DFT (PBEsol) gives WGeSi [I4mm] ((001) plane strained biaxially by -3%) a strain along the (001) plane normal of 1.552 %.
r2SCAN meta-GGA gives Co6NbW [P4/mmm] ((001) plane strained biaxially by +1.2%) a strain along the (001) plane normal of -1.102 %.
DFT (PBEsol) predicts that NbPb2ScO6 [Amm2] ((001) plane strained biaxially by -1%) has a strain along the (001) plane normal of 0.829 %.
DFT (PBEsol) predicts that CrHf4N5 [I4/m] ((001) plane strained biaxially by -2%) has a strain along the (001) plane normal of 0.705 %.